Calculated properties

With ωB97M-V//r²SCAN+rVV10, we obtain for the reaction O-H* + HfCl4 → O-HfCl3* + HCl at a full inhibitor layer of 1,2-ethanedithiol (bound by ethanedithiol + OH* → C2H5S2* + H2O; 3.3 per nm²), less one molecule per cell, on amorphous HfO2 with 6.7 OH per nm² (1.19 nm² cell) (remark: not checked against measurements; one patch of a glass that a learned potential made) a ΔE$_{rxn}$ (separated reactants → separated products) of -0.72 eV.
With r²SCAN+rVV10, we obtain for the reaction C3H4F3S* → C3H4F3* + S* at a full inhibitor layer of CF3C2H4SH (bound by CF3C2H4SH → C3H4SF3* + ½ H2; 5.7 per nm²) on clean (0001) surface of ruthenium (1.57 nm² surface unit cell) (remark: this method missed its lab check on layers' densities and losses; the products may lie far above their lowest places) a heat of reaction at the DFT energy level (ΔE), to adsorbed products of 0.42 eV.